[TASK] Al on Si's site with added H near the interface of nitrided SiO2 on 4H-SiC(11-20), interface 1, depth 2.1 Å on the 4H-SiC side (remark: one site in one model; a metastable level in HSE06; the passivant doesn't stay bonded at the defect; its depth differs with its charge; the same calculation in HSE06 missed its lab check): -1/-2 CTL referenced to the 4H-SiC VBM = 1.80 eV